RPBE on r2SCAN geometries gives Fe in solid solution in hexagonal WC (tungsten carbide) (P-6m2) (rich limits from the elemental reference phases or the onset of spontaneous vacancy formation, neglecting secondary compound phases) (remark: the same calculation in r2SCAN missed its lab check) an equilibrium activation energy Q for diffusion via W vacancies in the W-rich limit, measured from its lowest-energy site of 9.44 eV and an activation energy for W-vacancy-mediated diffusion at equilibrium under C-rich conditions, referenced to the most stable site of 9.03 eV. r2SCAN+rVV10 gives a supported Bi_6 cluster on 1L PtSe<sub>2</sub> (1T polytype) (lowest-energy non-flat-lying structure) a d<sub>min</sub>(Bi-Bi) in the cluster of 2.98 Å, a shortest interatomic distance to Se in the surface of 3.27 Å, a cluster net charge from Bader analysis of 0.36 e, a Σm_Hirshfeld over the cluster atoms (spin only) of 0.0 μB and an E<sub>adh</sub> (vs. isolated cluster at its as-adsorbed geometry, positive if bound) of 1.31 eV. r2SCAN on HSE06 geometries gives the Al-Ga pair (Al<sub>Ti</sub>–Ga<sub>Ti</sub>) in rutile (TiO<sub>2</sub>) (charge state -1, total spin 1/2, approximate point group C1) (remark: this charge is never the stable one) a total net spin on aluminum atoms of -0.01 electrons, a total net spin on gallium atoms of -0.01 electrons, a total net spin on oxygen atoms of 1.06 electrons and a total net spin on titanium atoms of -0.05 electrons. ωB97M-V/SMD//B3LYP-D4 gives cleavage of the Si–C bond in Si(CH<sub>3</sub>)(OH)<sub>2</sub>-CH<sub>3</sub>, a molecular model of low-k organosilicate glass, by aqueous HF (1 M etchant, +3 explicit H2O, dissociative route) (remark: this method missed its lab check) an in vacuo electronic energy contribution to the free energy of activation at 25 °C of 101.3 kJ mol⁻¹, a continuum solvation contribution to the Gibbs energy of activation at 25 °C of 11.8 kJ mol⁻¹, a ZPE part of the Gibbs barrier (25 °C) of 1.9 kJ mol⁻¹, a thermal enthalpy correction to ΔG‡ (excluding ZPE) at 25 °C of -1.9 kJ mol⁻¹ and an entropic barrier −TΔS‡ at 25 °C of 53.2 kJ mol⁻¹. hybrid DFT (HSE06) gives the Zr-F pair (Zr<sub>Si</sub>–F<sub>i</sub>) in α-quartz SiO<sub>2</sub> (charge 0, spin 1/2, about C1 symmetry, nucleus: Si with 4 O at 1.61 to 1.63 Å, 3.53 Å from the atom with the most spin) (remark: the isotropic part lacks core polarization) an isotropic ²⁹Si hyperfine parameter A<sub>iso</sub> of -0.07 MHz and an anisotropic part b of the silicon-29 hyperfine interaction (where A∥ = a + 2b) of -0.36 MHz. r2SCAN+rVV10 gives the reaction H2O(g) → O(surface) + H2(g) on H-saturated 4H-SiC(000-1) (one H on each topmost C) after 2.0 O/nm² of adsorption (0.98 nm² slab cell) (remark: this method missed its lab check on metals; a rebuilt layer, which a real surface needn't reach; on the hexagonally stacked one of this polytype's two terraces) an integral reaction energy at this coverage, averaged from zero coverage of 0.37 eV. RPBE//rev-vdW-DF2 predicts that CoCp(CO)2 adsorbed on Co/Si-terminated CoSi(100) precovered with 1.9 (Cp) per nm² (1.56 nm² cell) (remark: the same calculation in rev-vdW-DF2 missed its lab check on clean surfaces; an adsorbed state may be short-lived) has a surface binding energy of the adsorbate, E<sub>b</sub> (negative if bound) of -0.07 eV and a change in adsorption energy relative to the clean surface (positive = weaker binding) of 0.72 eV. r2SCAN-D4//ωB97X-D3(BJ) gives pyridine⁺/NbCl<sub>5</sub>⁻ ion-pair formation from gas-phase NbCl<sub>5</sub>(py) by electron impact, e⁻ + NbCl<sub>5</sub>(py) → NbCl<sub>5</sub>⁻ + pyridine⁺ + e⁻ (py: pyridine) (remark: not checked against measurements) an E<sub>th</sub> (thermochemical, 0 K) of 6.96 eV. r2SCAN with a full core hole predicts that an O atom (neighbours Ga at 1.84 Å (which has 4 O), Ga at 1.95 Å (4 O), Ga at 2.09 Å (4 O); 1.99 Å from the defect) at an O vacancy (charge +2; the missing O was bonded to 3 Ga; nearest metals Ga at 1.7 Å, Ga at 2.4 Å, Ga at 2.7 Å, Ga at 2.9 Å and Ga at 3.2 Å) in gallium zinc oxide (amorphous, 5 Ga per 1 Zn) (broadening width 1 eV, energies corrected to reproduce the experimental peak in ZnO) (remark: such values missed their lab check; a learned potential made the glass) has a rising-edge energy at 0.25 Mb in the O K-edge absorption spectrum of 532.38 eV, an absorption-weighted mean photon energy ⟨E⟩ at the O K edge from 528 to 548 eV of 538.32 eV, a position of the 1st of 4 absorption peaks at the O K edge of 533.5 eV, a position of the 2nd of 4 oxygen K-edge absorption peaks of 534.7 eV, an O K-edge XANES peak position (peak 3 of 4) of 537.3 eV and an O K-edge XAS peak position (4th of 4 peaks) of 540.9 eV. DFT (r2SCAN) predicts that an O atom (bonded to 4 In; 3.07 Å from the defect) at an O vacancy (charge +2; the missing O was bonded to 3 In and 1 Zn; nearest metals Zn at 2.2 Å, In at 2.4 Å, In at 2.5 Å, In at 2.6 Å and In at 3.0 Å) in non-crystalline In–Ga–Zn oxide with [In]:[Ga]:[Zn] = 5:1:3 (remark: not checked against measurements; a learned potential made the glass; without the cell's charged background, about 0.2 eV higher per unit of positive charge; with the core hole its sign may differ) has an initial-state O 1s core-level binding energy shift relative to the O average in the defect-free film of 0.49 eV and an initial-state chemical shift of the O 1s XPS binding energy from the same atom's defect-free value of 0.22 eV. DFT (r2SCAN) gives an ordered alloy with tellurium at a site fraction x = 1/8 on the nitrogen sublattice of AlN (aluminum nitride) (P6<sub>3</sub>mc) (wurtzite, charge-neutral Al<sub>8</sub>N<sub>7</sub>Te supercell, space group P3m1, uniaxial tension along [0001], other stress components relaxed) an Al-N bond length (most elongated bond of this type) under a tensile strain of 8.8% of 2.363 Å. DFT (r2SCAN) predicts that the Mo-P pair (Mo<sub>W</sub>–P<sub>Se</sub>) in 2H-WSe<sub>2</sub> (P6<sub>3</sub>/mmc) (2H polytype, at the measured lattice, charge -1, Cs symmetry, local vibrational mode: the 3rd highest of 4) has a kinetic energy distribution (KED) fraction for the P atom in the defect of 0.76, a fraction of the mode's kinetic energy on a Mo atom 2.44 Å from the defect's P atom of 0.16, a fraction of the mode's kinetic energy on a W atom 2.43 Å from the defect's P atom of 0.04 and a tilt of the defect P atom's oscillation direction away from the c-axis of 84 deg. DFT-PBEsol gives the band of the C-C stretch of CH3 bonded to C (mixed with the rock of CH3 bonded to C; skeletal bend at C bonded to three C and N; the highest in wavenumber of 3 such; 4 modes per cell) at the reacting site after the step N-H* + Mo(NtBu)2(NMe2)2 → N-Mo(NtBu)2(NMe2)* + HNMe2 on β-Si<sub>3</sub>N<sub>4</sub>(0001) covered with NH<sub>2</sub> (6.0 nm⁻²) and NH (6.0 nm⁻²) (1.5 nm² per periodic cell) (remark: such values missed their lab check in r2SCAN+rVV10; the product may have lower forms) an intensity-weighted band centre (harmonic) of 1194 1/cm. ωB97M-V on a saddle from the learned potential OrbMol-v2 predicts that the oxidative addition reaction Ru(CH<sub>2</sub>CHCHCH<sub>2</sub>)(CO)<sub>2</sub> + GeH<sub>4</sub> → RuH(CH<sub>2</sub>CHCHCH<sub>2</sub>)(GeH<sub>3</sub>)(CO)<sub>2</sub> in the gas phase (remark: not checked against measurements; DFT didn't confirm this saddle) has a singlet transition-state energy without ZPE relative to the free reactants of 44.9 kJ mol⁻¹. DFT-PBEsol predicts that the Co solute atom at the (100) surface of cubic Cu (Fm-3m) (surface: vicinal (9 -1 1), unreconstructed, step direction: [011], terrace width: 11.4 Å, coverage: 1 Co per 7.6 Å of step, site: step-attached adatom) (remark: converged only to about 0.04 eV) has a work-function shift Δφ with respect to the clean surface of -0.09 eV. rev-vdW-DF2 on r2SCAN+rVV10 geometries gives one N atom on free-standing monolayer h-BN with a four-atom hole (one N and its three neighbours) (remark: barely checked against measurements) a binding energy at the most stable site (relative to the free atom, positive if bound) of 7.33 eV, a deepest-site binding energy relative to ½ N<sub>2</sub> (negative if favourable) of -2.22 eV and an energy of the deepest site relative to adsorption on the pristine sheet of -6.82 eV.